DFT results

formula, symmetry, case, theory, remark, result
amorphous In-Ga oxide (In:Ga = 3:1), -, "O atom (bonded to 3 In at 2.07 to 2.18 Å), defect-free, quenched sample 2", r2SCAN with semicore states, such values missed their lab check; a learned potential made the glass, ¹⁷O quadrupolar coupling constant C_Q 2.79 MHz
reaction Ru(tmm)* + O* → Ru(CH2C(CH)CH2)* + OH* on Ru(10-11), -, tmm: trimethylenemethane, r2SCAN+rVV10//rev-vdW-DF2, the same calculation in rev-vdW-DF2 missed its lab check, transition-state energy relative to the separately adsorbed reactants 1.46 eV
reaction AlH2(Cp)* → AlH2* + (Cp)* on Al-terminated Al3Ta(110), -, -, harmonic transition-state theory on optB88-vdW//rev-vdW-DF2, the same calculation in rev-vdW-DF2 missed its lab check on barriers, log10 of the rate constant of the forward reaction in s⁻¹ at 200 °C 4.0; log10 of the rate constant of the forward reaction in s⁻¹ at 300 °C 5.6; log10 of the rate constant of the forward reaction in s⁻¹ at 400 °C 6.8; log10 of the backward rate constant in site⁻¹ s⁻¹ at 300 °C and unit coverages 10.4; log10 of the probability of reaction per surface impingement from the gas at 300 °C 0.0
InGaZnO4 in the amorphous state, -, "In atom (bonded to 6 O; 3.77 Å from the defect) at an O vacancy holding one H (charge -1; as H on metal; the missing O was bonded to 1 In, 1 Ga and 1 Zn; nearest metals Ga at 1.4 Å, In at 1.7 Å, Zn at 2.2 Å, Zn at 3.3 Å and In at 3.5 Å)", LAK on r2SCAN geometries, "such values missed their lab check, which had only other elements; a learned potential made the glass; metals trap two of the electrons, and in HSE06 such forms are almost never as stable as charge +1", ¹¹⁵In quadrupolar coupling constant C_Q -260 MHz
a-Si3N4 with 4.3 NH2/nm² and 4.3 NH/nm², -, "reaction [C5H7O2]* + Hf(OtBu)4 → OtBu* + [C5H7O2]Hf(OtBu)3 (Hf(OtBu)4 = tetrakis(tert-butoxo)hafnium) at a full inhibitor layer of acetylacetone (enol) (bound by Hacac + NH2* → C5H7O2* + NH3; 3.4 per nm²), less one molecule per cell,, 1.16 nm² cell, gas at 10 Pa", transition-state theory on ωB97M-V//r2SCAN+rVV10, "not checked against measurements; crowded by its periodic images; from a constrained structure, not a true saddle; its edge-sharing tetrahedra may be unusually reactive; one patch of a glass that a learned potential made; the slab has a lower form; with estimated vibrations", "log10 of the first-order rate constant for reaction of the adsorbed species, in s⁻¹, at 250 °C -34.1"
formation of Mo(NH)I2* and HI* from Mo(HI)(NH)I2* on the Mo/N-terminated (001) facet of β-phase Mo2N, -, -, harmonic transition-state theory on rev-vdW-DF2, "this method missed its lab check on barriers; the program warned about an electronic state; the path may not begin at the reactant's pose; only an estimate, as no saddle converged", log10 of the backward rate constant in site⁻¹ s⁻¹ at 300 °C and unit coverages 9.3
dissociative electron capture by gaseous BBrI to give BI + Br⁻, -, -, ωB97M-V//ωB97X-D3(BJ), not checked against measurements, 0 K thermochemical threshold energy -0.42 eV
orthorhombic La2Sn5, Cmmm, "r2SCAN structure, axes a < c < b", DFT (r2SCAN), -, average Fermi velocity 6.41 ×10⁵ m/s
gas-phase dissociation Ga(iPr)2⁺ → Ga(iPr)⁺ + iPr, -, -, ωB97M-V//ωB97X-D3(BJ), not checked against measurements, dissociation energy (T = 0 K) 2.41 eV
"near-interface Si dangling bond (back bonds: 2 Si, 1 O) in a HfO2/SiO2/Si(001) stack", -, "0.6 Å into the Si from interface 1, the upper (001) face of Si against SiO2, total charge +1, reaction: Si-H + H in a bond of the channel → bare Si + H2", DFT (r2SCAN), one path at one site in one model; the reactants have a lower arrangement; the same calculation in HSE06 missed its lab check, "energy of the initial state with respect to a lone neutral dangling bond, a free H2 molecule and a hole at the Si VBM -0.27 eV"
otherwise hydrogen-terminated Ge(001) 2x1 surface, -, "reaction SiH3* + H* → SiH2* + H2(g) (elimination from an adsorbed fragment; the group's H leaves with the other site's H) at neighbouring atoms of two dimers in one row (Ge-SiH3 and Ge-H), 2.56 nm² cell", r2SCAN+rVV10, -, change in activation barrier due to zero-point energy -0.07 eV
Mg impurity in a Σ3 [1-10](112) symmetric tilt boundary of FCC Cu, -, "substituting for Cu, 6.39 solute atoms per nm²", PBEsol + Landauer transport, the same calculation in r2SCAN missed its lab check on pure metals' clean boundaries; the solute changed the boundary's structure; may not be converged, solute contribution to the specific grain boundary resistance 0.048 fΩ m²; specific resistance 0.152 fΩ m²; mean probability of electron backscattering at the interface 14.6 %; Landauer conductance per unit area 0.9637 ×10¹⁵ S/m²
the reaction SiClN(CH3)2* → N(CH3)2* + SiCl* on Si-terminated hexagonal MoSi2(10-11), -, -, RPBE//rev-vdW-DF2, not checked against measurements, reaction energy at infinite separation of the adsorbed species -0.20 eV
polar orthorhombic (Pca21) ZrO2, -, (101) film at 0% biaxial strain, r2SCAN+rVV10, not checked against measurements, "mean static dielectric constant at fixed strain 25.0; through-thickness static dielectric constant at fixed strain 24.1; mean high-frequency relative permittivity 5.06; static dielectric tensor component ε11 at fixed strain, with 1 along the long axis a 21.4; ε22^S (static) 26.9; κ along the polar axis c (static, fixed strain) 26.7"
gas-phase reaction Ti(NMe2)3(NiPr2) → Ti(NHiPr)(NMe2)3 + propene, -, -, r2SCAN-D4//PBE0-D3(BJ), not checked against measurements, one-step enthalpy of the transition state relative to the reactants at 298 K 264.2 kJ/mol
an N vacancy in a stack of monoclinic ZrO2(010) between TiN(001) electrodes, -, "in the electrode's outer plane at interface 1, at a site bonded to 5 Ti, 9.2×10¹³ per cm²", DFT-PBEsol, one site in one model; the oxide holds a little charge at the Fermi level; only its sign was checked against measurements, shift in electron barrier height (positive if the EWF increases) -0.05 eV
HCl on alpha-cristobalite SiO2(101) bearing 4.9 surface Cl per nm², -, "coverage 0.61 per nm², intact", r2SCAN+rVV10, -, "shortest H-bond length, Cl-H···Cl, measured from the adsorbate's H to the acceptor Cl 2.42 Å; largest Cl-H bond length change upon adsorption 0.008 Å"
ruthenium incorporated on the aluminum sublattice at the 35.4° asymmetric Σ27 boundary joining the (1 -4 1) and (-11 -4 5) faces of two CsCl-type RuAl grains, -, "lowest arrangement found, 3.53 antisite atoms per nm²", LAK + Landauer transport, "the same calculation in r2SCAN missed its lab check on pure metals' clean boundaries; without spin, though a magnetic state lies lower", specific resistance 1.89 fΩ m²; mean electron reflection probability for incidence from the (1 -4 1) grain 70.9 %; mean electron reflection probability for incidence from the (-11 -4 5) grain 71.9 %; Landauer conductance per unit area 0.3787 ×10¹⁵ S/m²
gas-phase reaction CH3CH(CH3)NH2 → CH3CHCH2 + NH3, -, -, PBE0-D3(BJ), -, "transition-state imaginary frequency, given as a positive number 920 cm^-1; C-H bond length in the transition state (breaking bond) 1.78 Å; C-N bond length in the transition state (breaking bond) 1.577 Å; forming N-H bond distance at the TS 1.12 Å"
"dimerized Si(100) slab (2×1 reconstruction, one terminal H per dimer atom)", -, "gain peak (mostly the umbrella of CH3 bonded to Al) in the infrared difference spectrum (after less before, reacting groups only, field normal to the surface, 20 cm-1 line width) of the step Si-H* + AlMe3 → Si-AlMe2* + CH4, 1.2 nm² cell", r2SCAN+rVV10, the product may have lower forms, harm. freq. 1202 cm^-1
Al(Me-amd) adsorbed on Al/Sc-terminated Al3Sc(111), -, "Me-amd: N,N'-dimethylacetamidinate", r2SCAN+rVV10//rev-vdW-DF2, the same calculation in rev-vdW-DF2 missed its lab check, "ΔEf [Al(s), CH4(g), NH3(g), H2(g) reference] 3.32 eV"
an O vacancy near the interface of SiO2 on Si(001) under 1.5% biaxial compression, -, "0.3 Å into the Si from interface 1, at a site bonded to 2 Si, Fermi level at the VBM of Si, against O2 molecules", DFT (r2SCAN), one site in one model; not checked against measurements, formation energy of the defect with charge q = 0 4.92 eV
reaction Mo((CH3)3CN)2(N(CH3)2)2* → Mo(CH3C(CH2)(CH3)N)((CH3)3CN)(N(CH3)2)2* + H* on Mo(110) precovered with 4.6 NH per nm², -, 1.75 nm² cell, RPBE//rev-vdW-DF2, -, "Ea,app (from the gas-phase reactant) 1.90 eV; difference in gas-referenced transition-state energy between the covered and clean surfaces (covered − clean) 1.39 eV"
amorphous Al2O3 surface with an OH density of 7.2 nm⁻², -, "(ethylcyclopentadienyl)(pyrrolyl)ruthenium adsorbed, 1.11 nm² cell", transition-state theory on rev-vdW-DF2//r2SCAN+rVV10, not checked against measurements; one patch of a glass that a learned potential made; the slab has a lower form, "Arrhenius activation energy Ea,des for desorption of the intact molecule, T = 250 °C 1.71 eV; lg(k_des/s⁻¹), molecular desorption, T = 150 °C -1.4; lg(k_des/s⁻¹), molecular desorption, T = 250 °C 2.6; lg(k_des/s⁻¹), molecular desorption, T = 350 °C 5.2; lg(k_des/s⁻¹), molecular desorption, T = 450 °C 7.1"